Simulation summary

We ran PBEsol on LiCuI2 [I-42d, no. 122] and found that its magnetization M is 0.00 Bohr magnetons per atom.

We ran r2SCAN+rVV10 on WReTe2 [Pm, no. 6] and found that its magnetization M is 0.00 Bohr magnetons per atom.

We ran PBEsol on LiMgF3 [R-3, no. 148] and found that its magnetization M is 0.00 Bohr magnetons per atom.

When KTaF6 (potassium hexafluorotantalate) [P42/mcm, no. 132] is calculated with r2SCAN, the magnetization M is 0.00 Bohr magnetons per atom.